DFT results

crystal; space group; theory; result
FeNi5Zn2; I4/mmm, No. 139; r2SCAN + SOC; "orbital moments (spins along c, Fe) 0.056 μB; orbital moments (spins along a, Fe) 0.050 μB"
Mg2MnN2; C2/m, No. 12; r2SCAN + SOC; "orbital moments (spins along b, Mn) -0.010 μB; orbital moments (spins along [3 0 −4], Mn) 0.004 μB"
Mn2Rh6B; Fm-3m, No. 225; r2SCAN + SOC; "orbital moments (spins along c, Mn) 0.016 μB; orbital moments (spins along c, Rh) -0.002 μB; orbital moments (spins along a, Mn) 0.021 μB"
GdSc(BO3)2; R-3, No. 148; r2SCAN + SOC; "orbital moments (spins along c, Gd) 0.016 μB; orbital moments (spins along a, Gd) 0.017 μB"
VCoPd6; P4/mmm, No. 123; r2SCAN + SOC; "orbital moments (spins along c, V) 0.022 μB; orbital moments (spins along a, V) 0.021 μB"
V2FeRh; P4/mmm, No. 123; r2SCAN + SOC; "orbital moments (spins along c, Fe) 0.035 μB; orbital moments (spins along a, Fe) 0.033 μB"
Cr2Ni5Ir; Pbam; r2SCAN + SOC; "orbital moments (spins along b, Cr) 0.005 μB; orbital moments (spins along b, Ir) 0.139 μB; orbital moments (spins along a, Cr) 0.000 μB; orbital moments (spins along a, Ir) 0.140 μB"
SrZrNi10; Pmmm, No. 47; r2SCAN + SOC; orbital moments (spins along c, Zr) -0.007 μB
FePS; Pmn21, No. 31; r2SCAN + SOC; "orbital moments (spins along a, Fe) 0.013 μB; orbital moments (spins along c, Fe) 0.025 μB"
CaRuIrGa2; P4/nmm, No. 129; r2SCAN + SOC; "orbital moments (spins along c, Ru) 0.103 μB; orbital moments (spins along a, Ru) 0.065 μB"
CrIr2Pd; R-3m, No. 166; r2SCAN + SOC; orbital moments (spins along [0.50 1 0.01], Ir) 0.032 μB
FePd2Pt9; P4/mmm, No. 123; r2SCAN + SOC; "orbital moments (spins along c, Fe) 0.077 μB; orbital moments (spins along c, Pd) -0.007 μB; orbital moments (spins along [110], Fe) 0.075 μB; orbital moments (spins along [110], Pd) -0.013 μB"
Ce2Fe2O5S2; I4/mmm, No. 139; r2SCAN + SOC; "orbital moments (spins along c, Fe) 0.013 μB; orbital moments (spins along [1 −1 0], Fe) 0.017 μB"
Fe4Ir2GaSi; P-4m2, No. 115; r2SCAN + SOC; "orbital moments (spins along c, Ir) 0.021 μB; orbital moments (spins along c, Si) -0.003 μB; orbital moments (spins along a, Ir) 0.025 μB; orbital moments (spins along a, Si) -0.003 μB"
ZrMn2Ni9; P4/mmm; r2SCAN + SOC; "orbital moments (spins along c, Mn) 0.014 μB; orbital moments (spins along a, Mn) 0.013 μB"
hexagonal cuprous ferrite; -; r2SCAN + SOC; "orbital moments (spins along c, Fe) 0.024 μB; orbital moments (spins along a, Fe) 0.017 μB"